Simulation summary

At the ωB97M-V//ωB97X-D3(BJ) level, the gas-phase protolysis NiCp2 + CH3C(O)OH → Ni(CH3C(O)O)Cp + CpH (remark: this method missed its lab check on transition metals' reaction enthalpies) shows a ΔrH(298 K) of 28.6 kJ mol⁻¹, a Gibbs free energy of the products relative to the reactants at 100 °C and 1 bar of 17.6 kJ mol⁻¹, a Gibbs free energy of the products relative to the reactants at 200 °C and 1 bar of 15.3 kJ mol⁻¹, a Gibbs free energy of the products relative to the reactants at 300 °C and 1 bar of 13.0 kJ mol⁻¹ and a Gibbs free energy of the products relative to the reactants at 400 °C and 1 bar of 10.9 kJ mol⁻¹.

At the r2SCAN+rVV10 level, the reaction TiCl4 → TiCl3* + Cl* (dissociative adsorption) on clean Ir(111) (surface supercell of 1.02 nm²) shows a qB(reacting Ti, TS) of 1.82 e and a qB(reacting Cl, TS) of -0.42 e.

At the r²SCAN level, interstitial H in amorphous In-Sn-Zn oxide (In:Sn:Zn = 3:1:2) (mean over samples) (remark: a learned potential made the glass; the activation energy is too high, to judge by measurements on In-Ga-Zn oxides) shows a macroscopic migration barrier, highest saddle on the easiest long-range path minus deepest-site energy, q = +1 of 1.16 eV.

According to harmonic transition-state theory on rev-vdW-DF2, the reaction Ru(cyclo[CCHCHCHCH])(Cp)* → Ru(Cp)* + cyclo[CCHCHCHCH]* on Al/Ru-terminated RuAl(110) (remark: this method missed its lab check on barriers; the barrier may be too low, as DFT didn't follow the whole path) has a log10(k_rev/s⁻¹) at 300 °C, per site at unit coverages of 7.7.

At the LC-ωPBE-D3(BJ)/SMD//B3LYP-D4 level, H₃PO₄-induced splitting of Sc(OH)F(H₂O)-OSc(OH)₂(H₂O) (Sc₂O₃ model cluster) at its Sc–O bond under aqueous conditions (explicit solvation by 3 extra H2O, etchant conc. 1 M, alternate mechanism to the lowest found, via initial addition of the new ligand to the metal) (remark: this method missed its lab check; the metal has fewer neighbors than in many solids, so may react far more easily than its film; the metal may hold too few waters; ωB97M-V's barriers on metals are below measured ones; forms with a further bridge, which can be much lower, were left out) shows an activation free energy at 25 °C (largest rise from the reactants or any earlier minimum) of 49.1 kJ mol⁻¹.

At the LAK on r2SCAN geometries level, F-43m AlAs containing 6.8×10²⁰ cm⁻³ of S_As defects (3.12% of As sites) (periodic dopants in charge state q = 0, undoped lattice parameters from r2SCAN, w/o SOC) (remark: not checked against measurements) shows a zone-folding-corrected Fermi velocity ratio vF(doped)/vF(undoped band) of 0.98, a Bloch spectral weight of the unfolded band at the Fermi level EF of 92 %, a S character of the band at the Fermi surface of 3.9 % and a host band weight on the substitution site before doping (at the Fermi surface) of 1.3 %.

At the LAK on r2SCAN geometries level, a Ga atom (bonded to 4 O; 3.90 Å from the defect) at an O vacancy holding one H (charge +1; as H on metal; the missing O was bonded to 1 In and 2 Ga; nearest metals Ga at 1.6 Å, In at 2.1 Å, Ga at 2.1 Å, In at 3.5 Å and Ga at 3.7 Å) in amorphous indium-gallium oxide (1:1 In:Ga) (remark: such values missed their lab check; a learned potential made the glass) shows a ⁷¹Ga QCC (C_Q) of -12.4 MHz.

At the rev-vdW-DF2//r2SCAN+rVV10 level, the reaction O-H* + Ga2Cl6 → O-Ga2Cl5* + HCl (first ligand exchange) on α-phase Al₂O₃(0001) surface after hydroxylation, with an areal density of bridging OH of 15.3 nm⁻² (surface supercell of 1.37 nm²) (remark: not checked against measurements) shows a reaction energy at the most stable site found, from separated reactants to separated products of -1.44 eV.